Calculated properties

PBEsol run on BaSrZr2O6 (space group Pmm2), -3% uniaxial strain along [001] finished: cell volume per atom = 14 Å³/atom